DFT results

cyclic adsorbate cyclo[BBB] on a Mo(110) slab / rev-vdW-DF2 (remark: this method missed its lab check) / formation energy ΔEf with respect to gaseous BH3 and H2: -2.98 eV